Simulation summary

CH3NC(CH3)O on Ru(10-15) was studied in rev-vdW-DF2, where its net Bader charge on the adsorbate equals -0.45 e, its work function change on adsorption (one adsorbate per 1.35 nm²) equals -0.62 eV and its highest harmonic wavenumber of the adsorbate equals 3067 cm-1. Mo(CH2CHCH2)(CO) on Mo(111) was studied in rev-vdW-DF2, where its net Bader charge on the adsorbate equals -1.28 e, its work function change on adsorption (one adsorbate per 1.2 nm²) equals -0.18 eV and its highest harmonic wavenumber of the adsorbate equals 3060 cm-1. HBr adsorbed on aminated monoclinic HfO2(001), with 3.8 bridging NH2 and 3.8 bridging OH per nm² (coverage 0.95 per nm², intact) was studied in r2SCAN+rVV10 (remark: the surface is metastable, as it has a lower form; at best metastable, as a reacted form is lower in r2SCAN+rVV10), where its net Bader charge on the adsorbate equals 0.02 e and its vacuum level shift on adsorption equals -0.17 eV. Within r2SCAN+rVV10, PH3 on hydroxylated α-quartz SiO2(0001) with 9.7 geminal (Q2) silanols per nm² (coverage 0.70 per nm², intact) is found to have a net Bader charge on the adsorbate of 0.03 e and a vacuum level shift on adsorption of -0.17 eV. Within rev-vdW-DF2, cyclo[C(CHCH)CHCHCHCH] adsorbed on Rh(111) is found to have a net Bader charge on the adsorbate of -0.38 e, a work function change on adsorption (one adsorbate per 1.01 nm²) of -1.03 eV and a highest harmonic wavenumber of the adsorbate of 3098 cm-1. AlMe3 adsorbed on Si(111), with one OH on each top Si atom (coverage 0.87 per nm², intact) was studied in r2SCAN+rVV10 (remark: an idealized termination; some Bader basins are ill defined), where its net Bader charge on the adsorbate equals 0.07 e. the cyclo[C(O)CHCHCHCHCHCHCH] surface species on copper (111) was studied in rev-vdW-DF2, where its net Bader charge on the adsorbate equals -0.96 e, its work function change on adsorption (one adsorbate per 0.9 nm²) equals -0.75 eV and its highest harmonic wavenumber of the adsorbate equals 3056 cm-1. cyclo[CH2CH2CH2CH2CH2CH] adsorbed on Ru/Si-terminated CsCl-type RuSi(110) was studied in rev-vdW-DF2, where its net Bader charge on the adsorbate equals -0.51 e, its work function change on adsorption (one adsorbate per 0.97 nm²) equals -0.91 eV and its highest harmonic wavenumber of the adsorbate equals 2966 cm-1. (CH3)2NNH2 on F-precovered Ir(111) (9.7 F/nm²) (1.03 nm² cell) was studied in rev-vdW-DF2, where its net Bader charge on the adsorbate equals 0.59 e, its work function change on adsorption equals -1.77 eV and its highest harmonic wavenumber of the adsorbate equals 3137 cm-1.